Calculated properties

Cd5SSe2Te2 (R3m) was studied in DFT-r2SCAN, where its lowest zone-center optical phonon frequency (negative if imaginary) equals 14.79 cm⁻¹.
Within PET-MAD-S 1.6 (machine-learned potential), Ca$_{4}$Cu$_{3}$AuGa$_{2}$ (Cm) (+1% isotropic strain within the (001) plane) is found to have a lowest zone-center optical phonon frequency (negative if imaginary) of 59.40 cm⁻¹.
Within DFT-r2SCAN, Hg2GeSiSb4 (I-4) is found to have a lowest zone-center optical phonon frequency (negative if imaginary) of 22.11 cm⁻¹.
In$_{3}$AlPAs$_{3}$ (Pmm2) (under 2 GPa) was studied in DFT-HSE06, where its lowest zone-center optical phonon frequency (negative if imaginary) equals 48.58 cm⁻¹.